At the r²SCAN level, Ba2RhAg (space group P21/m) shows a Re(ε) at 633 nm of 2.1 and an imaginary part of the relative permittivity at 633 nm of 17.

At the r²SCAN level, Cu2Au7Al2 (space group C2/m) shows a Re(ε) at 633 nm of -14 and an imaginary part of the relative permittivity at 633 nm of 9.7.

At the r²SCAN level, MgNb3S6 (space group P6322) shows a Re(ε) at 633 nm of 15 and an imaginary part of the relative permittivity at 633 nm of 2.3.

At the r²SCAN level, Zr2Ag3Au2 (space group Cmmm) shows a Re(ε) at 633 nm of -8.9 and an imaginary part of the relative permittivity at 633 nm of 17.